r2SCAN meta-GGA gives BaYF5 [C2/c, monoclinic] a formation energy from the elements of -4.4 eV per atom. r2SCAN+U+rVV10 predicts that Co2P2O7 [P21/c, monoclinic] has a formation energy from the elements of -2.1 eV per atom. HSEsol predicts that In2Te2S [Imm2, orthorhombic] has a formation energy from the elements of -0.5 eV per atom. r2SCAN+rVV10 predicts that K2TeS3 [P21/c] has a formation energy from the elements of -0.9 eV per atom.